compound & case & theory & remark & result \\
\hline
O interstitial near the amorphous Al$_{2}$O$_{3}$/amorphous InGaZn$_{4}$O$_{7}$ interface & in amorphous Al$_{2}$O$_{3}$, 1.4 Å from interface 2, coordinated by 2 Al and 1 In in charge state +1 and by 2 Al and 1 In in charge state -2 & r2SCAN & one site in one model; a metastable level in HSE06; the glass itself may hold the carrier; the defect moves or rebonds away from this site; its depth differs with its charge; the same calculation in HSE06 missed its lab check & transition level above valence band of amorphous InGaZn4O7 (0/-1) 0.73 eV; transition level above valence band of amorphous InGaZn4O7 (-1/-2) 0.37 eV \\
O-deficient site (V_O) with added S close to the a-HfO$_{2}$/a-InGaZn$_{4}$O$_{7}$ interface & a-HfO$_{2}$ side of interface 1, d = 0.2 Å & HISS & one site in one model; a metastable level in HSE06; includes a wider rearrangement of the stack; the same calculation in HSE06 missed its lab check & transition level above valence band of amorphous InGaZn4O7 (+3/+2) 2.26 eV; transition level above valence band of amorphous InGaZn4O7 (+1/0) 1.91 eV \\